{"formula": "bare Ru(0001)", "case": "reaction Hf(OtBu)4 → C16H35HfO4* + H* (by C-H scission; Hf(OtBu)4 = tetrakis(tert-butoxo)hafnium) at a full inhibitor layer of acetylacetone (enol) (bound by Hacac → C5H7O2* + ½ H2; 2.5 per nm²), 1.57 nm² cell", "xc": "r2SCAN+rVV10", "remark": "the inhibitors move aside, over an unknown barrier", "reacting C-H distance at the transition state [Å]": 1.72, "reacting H-Ru distance at the transition state [Å]": 1.66, "reacting C-Ru distance at the transition state [Å]": 2.29}